- non-crystalline InGaZnO₄ formed by cooling at 3 kelvin per picosecond, Ga atom (with a share of the trapped electrons; neighbours O at 1.90, 1.91 and 1.95 Å; nearest metal In at 2.73 Å; 2.55 Å from the defect) at an O vacancy holding one H (charge -1; as H on metal; the missing O was bonded to 3 Ga; nearest metals Ga at 1.9 Å, Ga at 2.4 Å, Ga at 2.5 Å, Ga at 2.7 Å and Zn at 3.4 Å): HSE06 on r2SCAN geometries (remark: such values missed their lab check; a learned potential made the glass; it may ionize in a larger cell; metals trap two of the electrons, and in HSE06 such forms are almost never as stable as charge +1; the sign means little, as η is near 1) quadrupole coupling C_Q of ⁷¹Ga 15.7 MHz, field-gradient asymmetry η 0.93